{"formula": "ordered In₀.₅Ga₀.₂₅Al₀.₂₅P", "sg": "R3m", "case": "+0.8% biaxial strain in the (0001) plane", "xc": "PBEsol", "CBM effective mass [m_0]": 0.11}
{"formula": "CsPH", "sg": "P1", "xc": "SCAN", "CBM effective mass [m_0]": 0.54}
{"formula": "C₁₈H₁₂N₄", "sg": "P1̄", "case": "-1.5% biaxial strain in the (001) plane", "xc": "r2SCAN+rVV10", "CBM effective mass [m_0]": 1.60}
{"formula": "GeBr4", "sg": "C2/c", "case": "at 8 GPa", "xc": "r2SCAN+D3(BJ)", "CBM effective mass [m_0]": 0.99}
{"formula": "CsMg₃ZnPAs₂", "sg": "Pmm2", "case": "-0.5% biaxial strain in the (010) plane", "xc": "LDA", "CBM effective mass [m_0]": 0.21}
{"formula": "ordered Cd₀.₅Zn₀.₅S₀.₂₅Se₀.₇₅", "sg": "P3m1", "xc": "PBEsol", "CBM effective mass [m_0]": 0.09}
{"formula": "Hf₃Br₂Cl₄", "sg": "P3m1", "xc": "r2SCAN+D3(BJ)", "CBM effective mass [m_0]": 0.61}
{"formula": "ordered In₀.₃₇₅Ga₀.₆₂₅Se₀.₆₂₅S₀.₃₇₅", "sg": "P3m1", "xc": "rev-vdW-DF2", "CBM effective mass [m_0]": 0.11}
{"formula": "perovskite MgGeO3", "sg": "Pnma", "xc": "LAK", "CBM effective mass [m_0]": 0.40}
{"formula": "SnO", "sg": "Pca2₁", "xc": "LAK", "CBM effective mass [m_0]": 0.48}
{"formula": "GaAlBAs3", "sg": "Cm", "xc": "PBEsol", "remark": "doubtful", "CBM effective mass [m_0]": 0.33}
{"formula": "Sr₂TeCl₂", "sg": "P3̄m1", "case": "on the lattice of Ca2TeCl2", "xc": "HSE06+D3(BJ)", "CBM effective mass [m_0]": 0.43}
{"formula": "Hf4ZrSe10", "case": "sheet, +1.5% biaxial strain in its plane", "xc": "optPBE-vdW", "remark": "doubtful", "CBM effective mass [m_0]": 0.41}
{"formula": "ZnGa₂O₄", "sg": "Cmcm", "xc": "PBEsol", "CBM effective mass [m_0]": 0.20}
{"formula": "MnTiF₆", "sg": "Fm3̄m", "xc": "r2SCAN", "remark": "doubtful", "CBM effective mass [m_0]": 3.53}
{"formula": "Pb₂OF₂", "sg": "P4₂/nmc", "case": "on the lattice of Sn2OF2", "xc": "r2SCAN", "CBM effective mass [m_0]": 0.46}
{"formula": "AgCuBi2O2S2", "sg": "P-4m2", "xc": "HSE06+D3(BJ)", "CBM effective mass [m_0]": 0.29}
{"formula": "BaP₂HfO₆", "sg": "R3̄", "xc": "mBEEF", "CBM effective mass [m_0]": 0.78}
{"formula": "BaSr₂MgP₂O", "sg": "I4mm", "xc": "r2SCAN", "CBM effective mass [m_0]": 0.36}
{"formula": "NaLi3O4", "sg": "P1", "case": "P1 order", "xc": "TASK", "CBM effective mass [m_0]": 1.24}
{"formula": "Lu₃CuO₆", "sg": "P1̄", "xc": "PBEsol", "CBM effective mass [m_0]": 1.77}
{"formula": "Bi₃GaS₃Te₃", "sg": "Pm", "xc": "r2SCAN+rVV10", "CBM effective mass [m_0]": 0.28}
{"formula": "Cu₂CdSiO₂Te₂", "sg": "C2", "xc": "LAK", "CBM effective mass [m_0]": 0.18}
{"formula": "In₃Ga₂AlP₆", "sg": "Pm", "case": "+6.75% shear strain between [010] and [100]", "xc": "PBEsol+D3", "remark": "doubtful", "CBM effective mass [m_0]": 0.19}